Compound; System; Functional; Remark; Result
the gas-phase ligand exchange Rh(CH2CHCHCH2)Cp + Al(CH3)3 → Rh(CH2CHCHCH2)(CH3) + Al(CH3)2Cp; -; transition-state theory with Eckart tunneling on PBE0-D3(BJ)//ωB97X-D3(BJ); "not checked against measurements; in ωB97M-V at 300 °C it's limited by the products' separation, so only an upper bound"; "log₁₀ of the second-order rate constant (cm³ molecule⁻¹ s⁻¹) in the infinite-pressure limit at 100 °C -33.4; log₁₀ of the second-order rate constant (cm³ molecule⁻¹ s⁻¹) in the infinite-pressure limit at 200 °C -28.0; log₁₀ of the second-order rate constant (cm³ molecule⁻¹ s⁻¹) in the infinite-pressure limit at 300 °C -24.4; log₁₀ of the second-order rate constant (cm³ molecule⁻¹ s⁻¹) in the infinite-pressure limit at 400 °C -21.9"
low-density amorphous InGaZnO₄ (5.24 g/cm³); "O atom (bonded to 1 In and 2 Ga; 3.44 Å from the defect) at an O vacancy (charge 0; the missing O was bonded to 2 Ga and 1 Zn; nearest metals Zn at 1.5 Å, Ga at 1.5 Å, Ga at 2.6 Å, In at 3.3 Å and In at 3.8 Å)"; HSE06 on r2SCAN geometries; "such values missed their lab check; a learned potential made the glass; includes a lasting rearrangement of the glass"; nuclear quadrupole coupling constant C_Q of ¹⁷O 3.18 MHz
unsupported (101) nanosheet comprising 8 cationic layers of orthorhombic Pca21-ZrO₂; polar axis c, with 1 × (O²⁻ added on the positive face and O²⁻ taken off on the negative face) per 37 Å² cell; HSE06 on r2SCAN+rVV10 geometries; "not checked against measurements; the k-mesh can miss a band edge"; "bulk-referenced electron affinity (positive polarization face) 1.94 eV; electron affinity of the P− face measured from the bulk EC 0.60 eV"
c-[C(CH)CHCHCHCH]* + O* → c-[C(C)CHCHCHCH]* + OH* on Ru(0001); -; rev-vdW-DF2; this method missed its lab check; activation energy Ea (reference: reactants adsorbed separately) 1.46 eV